First-principles data

According to r2SCAN with HSE06 band edges, nickel substituting for silver in BaSrAg2Te2F2 [P4mm] (in the growth that favours it most) has a defect formation energy at the valence band maximum (q = +2) of 0.42 eV, a defect formation energy at the valence band maximum (q = +1) of 0.20 eV, a defect formation energy at the valence band maximum (q = 0) of 0.92 eV and a defect formation energy at the valence band maximum (q = -1) of 2.49 eV. According to r2SCAN+rVV10 with HSE06 band edges, O on As's site in Ca2MgAs2 [Cmc21] (site 4a at 0 0.18 0.75, in the growth that favours it most) has a defect formation energy at the valence band maximum (q = +1) of 0.70 eV, a defect formation energy at the valence band maximum (q = 0) of 2.15 eV, a defect formation energy at the valence band maximum (q = -1) of 3.76 eV and a defect formation energy at the valence band maximum (q = -2) of 5.88 eV. At the r2SCAN with HSE06 band edges level, a beryllium-on-zinc antisite in ZnBe3Se4 [P-43m] (in the growth that favours it most) (remark: Its formation energy is below zero at every Fermi level, so either the crystal takes up this defect in bulk, or a competing phase that would limit it isn't listed) shows a defect formation energy at the valence band maximum (q = 0) of -0.17 eV. According to r2SCAN with HSE06 band edges, aluminum substituting for zinc in Zn4P6N12S [I-43m] (in equilibrium with the phases into which the crystal would decompose) has a defect formation energy at the valence band maximum (q = +1) of -2.77 eV, a defect formation energy at the valence band maximum (q = 0) of 2.20 eV and a defect formation energy at the valence band maximum (q = -1) of 7.25 eV.